Al1 O4 Ta1 [P2/c] by r²SCAN => shortest distance between two atoms 1.888 Å